{"compound": "Mo((CH3)3CN)(N(CH3)2)2 adsorbed on Si-terminated Mo5Si3(110)", "method": "rev-vdW-DF2", "r_max(C–N), adsorbate-internal bonds [angstrom]": 1.52}
{"compound": "Ti(N(CH3)2)2Cl2 adsorbed on Si-terminated C54-TiSi2(111) precovered with 17.6 Ti per nm²", "system": "1.36 nm² cell", "method": "rev-vdW-DF2", "remark": "the program warned about an electronic state; an adsorbed state may be short-lived; it may split as it lands", "r_max(C–N), adsorbate-internal bonds [angstrom]": 1.48, "r_max(Ti–Cl), adsorbate-internal bonds [angstrom]": 2.52}